According to DFT-PBEsol, SrO$_{2}$ (Pnma, orthorhombic) (under biaxial strain of -1.6% in the (001) plane) has an a-axis length of 8.050 Å, a lattice parameter b of 4.790 Å, a c of 5.279 Å, a mass density of 3.903 g cm⁻³, a mean NN distance of 1.820 Å and a minimum distance from O to its nearest neighbors of 1.486 Å. As measured, unstrained SrO2 (tetragonal, I4/mmm) has a density of 4.71 g/cm³ (X-ray density). At the DFT (r2SCAN) level, CaCd$_{2}$SSe$_{2}$ (Imm2, orthorhombic) shows a hole effective mass m$_{h}$* harmonically averaged over directions of 1.292 m₀, a VRH shear modulus G of 9.90 GPa, an E$_{VRH}$ of 27.76 GPa, a ν (Hill average) of 0.403 and a v$_{L}$ (polycrystal) of 3.778 km s⁻¹. According to hybrid DFT (HSE06), Ta$_{3}$Mo$_{4}$ (I4/mmm, tetragonal) (using the Ta$_{3}$V$_{4}$ cell parameters) has a calculated energy band gap of 0.00 eV. According to DFT (r2SCAN), Sr$_{4}$NbSb$_{3}$O$_{14}$ (Cm, monoclinic) (under biaxial strain of +2% in the (001) plane) has an E$_{strained}$ − E$_{unstrained}$ of 9.049 meV atom⁻¹ and a mean biaxial stress (tension positive) of 5.286 GPa. According to PBEsol+D3(BJ), Cs$_{3}$RbSe$_{2}$ (Ibam, orthorhombic) (remark: doubtful: it includes the strain energy of another functional's geometry) has a total-energy difference E − E(ordered P$\bar{4}$m2) of -3.454 meV atom⁻¹. According to DFT-PBEsol, ErIrSi$_{3}$ (I4mm, tetragonal) (uniaxial strain ∥ [001]: -1.6%) has a net magnetization of 0.50 Bohr magnetons per atom. According to SevenNet-0 (machine-learned potential), Pb$_{5}$Se$_{4}$Te (R3m, rhombohedral) has an elastic tensor component C$_{11}$ of 37.68 GPa, an elastic tensor component C$_{12}$ of 36.76 GPa, an elastic tensor component C$_{13}$ of 1.91 GPa, an elastic tensor component C$_{33}$ of -11.81 GPa and an elastic tensor component C$_{44}$ of 6.20 GPa. At the BEEF-vdW level, Li$_{8}$Cu (I4/mmm, tetragonal) (under biaxial strain of -2% in the (100) plane) shows a calculated energy band gap of 0.00 eV.